Simulation summary

Au2In2Sc (space group Pmmn) | r2SCAN meta-GGA | absorption cross section per unit volume of a small sphere in water from 400 to 700 nm 14 μm²/μm³ | absorption cross section per unit volume of a small sphere in water from 700 to 1350 nm 4.6 μm²/μm³
Au2La2Sn (space group P4/mbm) | r2SCAN meta-GGA | absorption cross section per unit volume of a small sphere in water from 400 to 700 nm 20 μm²/μm³ | absorption cross section per unit volume of a small sphere in water from 700 to 1350 nm 5.1 μm²/μm³
IrLaMg (space group Pnma) | r2SCAN meta-GGA | absorption cross section per unit volume of a small sphere in water from 400 to 700 nm 14 μm²/μm³ | absorption cross section per unit volume of a small sphere in water from 700 to 1350 nm 5.8 μm²/μm³
Ti3B3N (space group Cmcm) | r2SCAN meta-GGA | absorption cross section per unit volume of a small sphere in water from 400 to 700 nm 15 μm²/μm³ | absorption cross section per unit volume of a small sphere in water from 700 to 1350 nm 5.8 μm²/μm³
NbPd8Zn2 (space group C2/m) | r2SCAN meta-GGA | absorption cross section per unit volume of a small sphere in water from 400 to 700 nm 11 μm²/μm³ | absorption cross section per unit volume of a small sphere in water from 700 to 1350 nm 3.6 μm²/μm³
PSe4Y5 (space group I4/mmm) | r2SCAN meta-GGA | absorption cross section per unit volume of a small sphere in water from 400 to 700 nm 33 μm²/μm³ | absorption cross section per unit volume of a small sphere in water from 700 to 1350 nm 9.6 μm²/μm³
Au3Ca4Pt (space group Pmm2) | r2SCAN meta-GGA | absorption cross section per unit volume of a small sphere in water from 400 to 700 nm 24 μm²/μm³ | absorption cross section per unit volume of a small sphere in water from 700 to 1350 nm 10 μm²/μm³
Ir3La2Si4Ti (space group P-4m2) | r2SCAN meta-GGA | absorption cross section per unit volume of a small sphere in water from 400 to 700 nm 18 μm²/μm³ | absorption cross section per unit volume of a small sphere in water from 700 to 1350 nm 6.2 μm²/μm³
Al7Ca3Mg2 (space group R-3m) | r2SCAN meta-GGA | absorption cross section per unit volume of a small sphere in water from 400 to 700 nm 13 μm²/μm³ | absorption cross section per unit volume of a small sphere in water from 700 to 1350 nm 4.4 μm²/μm³
chromium tetraboride (space group Immm) | r2SCAN meta-GGA | absorption cross section per unit volume of a small sphere in water from 400 to 700 nm 7.6 μm²/μm³ | absorption cross section per unit volume of a small sphere in water from 700 to 1350 nm 4.5 μm²/μm³
AuSnY (space group P63mc) | r2SCAN meta-GGA | absorption cross section per unit volume of a small sphere in water from 400 to 700 nm 11 μm²/μm³ | absorption cross section per unit volume of a small sphere in water from 700 to 1350 nm 2.5 μm²/μm³
BrCuS (space group P-3m1) | r²SCAN+rVV10 | absorption cross section per unit volume of a small sphere in water from 400 to 700 nm 28 μm²/μm³ | absorption cross section per unit volume of a small sphere in water from 700 to 1350 nm 11 μm²/μm³